Calculated properties

## PdNiIn3 (space group P-3m1), (10-10) surface, 11.5 Å film
DFT-r2SCAN results
surface energy: 1.25 J/m²

## intermetallic AgCuNiSn (space group P2_1/m, monoclinic), (010)-oriented surface, 4.3 Å film
vdW-DF2 results
remark: doubtful: it includes the strain energy of another functional's geometry
surface energy: 0.32 J/m²

## intermetallic BaCo2Ga5 (space group Immm, orthorhombic), (100)-oriented surface, 8.1 Å film
DFT-PBEsol results
surface energy: 1.19 J/m²

## ThAsS (space group P4/nmm, tetragonal), (101)-oriented surface, 7.2 Å film
r²SCAN+D4 results
surface energy: 1.07 J/m²